Within LDA, a (100) slab of GeSc2SeTe3 [Imm2] (14.5 Å slab) is found to have a calculated VBM–CBM gap of 0.51 eV.

Within HSE06@PBE, a (001) slab of SiGe [C2/c] (11.1 Å layer with hydrogen surface passivation) is found to have a calculated VBM–CBM gap of 1.75 eV. Experimentally, Si0.5Ge0.5 (alloy, amorphous) has an optical gap of 1.43 eV (film, hydrogenated a-Si,Ge:H, about 50 at.% Ge, magnetron sputtered, Tauc plot).

A two-dimensional structure of copper monoiodide [P3m1] (1 layer thick) was studied in r²SCAN, where its calculated VBM–CBM gap equals 2.53 eV. In experiments on bulk CuI (γ, F-43m), the band gap is 3.1 eV (direct).

A (110) slab of caesium iodide [Fm-3m] (11.1 Å slab) was studied in HSE06@PBE, where its calculated VBM–CBM gap equals 4.36 eV. Measurements on bulk CsI (phase not stated) find a band gap of 6.2 eV (Tl-activated, approximate).

Within PBE0@PBE, a (010) slab of Al3P2As [Imm2] (17.6 Å slab) is found to have a calculated VBM–CBM gap of 2.26 eV.

A sheet of CrOCl [Pmmn] (1 layer) was studied in rev-vdW-DF2, where its calculated VBM–CBM gap equals 0.67 eV. Experiment gives bulk CrOCl (Pmmn) a band gap of 3.2 eV.

A (110) slab of BeZnO2 [I-42d] (7.6 Å slab) was studied in HSE06@PBE, where its calculated VBM–CBM gap equals 4.35 eV.

Within GGA-PBE, a (11-20) film of TaN (about 9 Å thick, with V for the outermost Ta) is found to have a calculated VBM–CBM gap of 0.00 eV.

A (010) slab of BaSnS2 [P2_1/c] (6.2 Å slab) was studied in HSE06@PBE, where its calculated VBM–CBM gap equals 2.83 eV. Measurements on bulk BaSnS2 (monoclinic, P21/c) find a band gap of 2.4 eV.

A (111)-oriented slab of Fe3Ge (thickness of about 8 Å, with substitution of the outermost Fe by Os) was studied in GGA-PBEsol, where its calculated VBM–CBM gap equals 0.00 eV.

The (11-20) surface of KMgAs [P63mc] (6.7 Å film) was studied in HSE06@PBE, where its calculated VBM–CBM gap equals 1.35 eV.

Within GGA-PBEsol, the (110) surface of NiIn4 [Ccce] (10.9 Å film) is found to have a calculated VBM–CBM gap of 0.00 eV.

A (010) slab of GeSiO4 [Cmmm] (9.2 Å slab) was studied in PBE0@PBE, where its calculated VBM–CBM gap equals 4.69 eV.

TiW4 [C2/m] was studied in WC, where its calculated VBM–CBM gap equals 0.00 eV.

Within GGA-PBEsol, SnPb2SiO8 [P2] (remark: doubtful: the gap is so narrow that the bands may be crossed or inverted) is found to have a calculated VBM–CBM gap of 0.11 eV.

Within GGA-PBEsol, CoAs2 [P21/c] (remark: doubtful: the gap is so narrow that the bands may be crossed or inverted) is found to have a calculated VBM–CBM gap of 0.10 eV. In the lab, it shows a band gap of 0.35 eV (thermal gap, approximate).